Q: What does revPBE give for HoPO4 [I41/amd]?
A: The highest phonon at Γ with LO-TO splitting is 1124 cm⁻¹.

Q: What does RPBE give for B2 thallous chloride?
A: The highest phonon at Γ with LO-TO splitting is 134 cm⁻¹ and the LO phonon at Γ is 134 cm⁻¹.
When TlCl (Pm-3m) is measured, the zone-centre LO phonon is 158 cm⁻¹ (infrared reflectivity oscillator fit).

Q: What does HSE give for NaCl-type lithium hydride?
A: The highest phonon at Γ with LO-TO splitting is 1128 cm⁻¹ and the LO phonon at Γ is 1128 cm⁻¹.
In experiments on LiH (Fm-3m), the zone-centre LO phonon is 140 meV.

Q: What does r2SCAN+rVV10 give for Ruddlesden-Popper strontium orthotitanate [I4/mmm, #139]?
A: The highest phonon at Γ with LO-TO splitting is 742 cm⁻¹.

Q: What does r2SCAN+rVV10 give for titanium trisulfide [P2₁/m, #11]?
A: The highest phonon at Γ with LO-TO splitting is 569 cm⁻¹.

Q: What does HSE06+D3 give for rock salt chromium mononitride?
A: The highest phonon at Γ with LO-TO splitting is 721 cm⁻¹ and the LO phonon at Γ is 721 cm⁻¹.

Task: estimate the B3LYP result for zircon-type scandium orthophosphate.
Answer: highest phonon at Γ with LO-TO splitting 1196 cm⁻¹

Q: What does r2SCAN+rVV10 give for anatase titania [I4₁/amd, #141]?
A: The highest phonon at Γ with LO-TO splitting is 870 cm⁻¹.

Q: What does GGA-PBEsol give for ZB gallium(III) arsenide?
A: The highest phonon at Γ with LO-TO splitting is 280 cm⁻¹ and the LO phonon at Γ is 280 cm⁻¹.
Measurements on it find a zone-centre LO phonon of 8.8 THz (single crystal, photoexcited, 1e18 carriers per cm3, pump-probe transient reflectivity).

Task: estimate the DFT-LDA result for ferroelectric sodium nitrite.
Answer: highest phonon at Γ with LO-TO splitting 1405 cm⁻¹

Q: What does PBE+D3 give for ZrSnS3 [Pnma]?
A: The highest phonon at Γ with LO-TO splitting is 335 cm⁻¹.

Task: estimate the OFR2 result for Nb₂CAs MAX phase (remark: the same as without the splitting, since it is a metal in OFR2).
Answer: highest phonon at Γ with LO-TO splitting 605 cm⁻¹

Q: What does PBEsol, harmonic, on the crystal relaxed again in that give for xenotime erbium orthophosphate?
A: The highest phonon at Γ with LO-TO splitting is 1167 cm⁻¹.

Q: What does r2SCAN+D3 give for tetragonal sodium thiophosphate [P4̄2₁c, #114]?
A: The highest phonon at Γ with LO-TO splitting is 566 cm⁻¹.

Task: estimate the revPBE result for 2H-tungsten diselenide (remark: it relaxed far from the starting structure).
Answer: highest phonon at Γ with LO-TO splitting 296 cm⁻¹

Task: estimate the MS2 result for YBCO (Ba2YCu3O7) (remark: the same as without the splitting, since it is a metal in MS2).
Answer: highest phonon at Γ with LO-TO splitting 586 cm⁻¹

Task: estimate the r²SCAN result for 211 MAX phase vanadium aluminum carbide (remark: the same as without the splitting, since it is a metal in r²SCAN).
Answer: highest phonon at Γ with LO-TO splitting 700 cm⁻¹

Q: What does HSEsol give for Ti₃GeC₂ MAX phase (remark: the same as without the splitting, since it is a metal in HSEsol)?
A: The highest phonon at Γ with LO-TO splitting is 713 cm⁻¹.

Task: estimate the revPBE result for K2CrO4 [Pnma] (remark: it relaxed far from the starting structure).
Answer: highest phonon at Γ with LO-TO splitting 928 cm⁻¹

Task: estimate the r2SCAN+D4 result for rock-salt NaF [Fm-3m].
Answer: highest phonon at Γ with LO-TO splitting 423 cm⁻¹ and LO phonon at Γ 423 cm⁻¹
Experimentally, NaF (Fm-3m) has a zone-centre LO phonon of 418 cm⁻¹ (cubic).

Task: estimate the r²SCAN result for rock-salt RbCl [Fm-3m].
Answer: highest phonon at Γ with LO-TO splitting 172 cm⁻¹ and LO phonon at Γ 172 cm⁻¹
Experimentally, RbCl (Fm-3m) has a zone-centre LO phonon of 171 cm⁻¹.

Task: estimate the MS2 result for V2GeC [P63/mmc] (remark: the same as without the splitting, since it is a metal in MS2).
Answer: highest phonon at Γ with LO-TO splitting 679 cm⁻¹

Q: What does revPBE give for brucite magnesium dihydroxide [P3̄m1, #164]?
A: The highest phonon at Γ with LO-TO splitting is 3795 cm⁻¹.

Q: What does r2SCAN+D4 give for boron nitride [F4̄3m, #216]?
A: The highest phonon at Γ with LO-TO splitting is 1309 cm⁻¹ and the LO phonon at Γ is 1309 cm⁻¹.
As measured, it has a zone-centre LO phonon of 1305 cm⁻¹ (cubic, polycrystal, Raman scattering).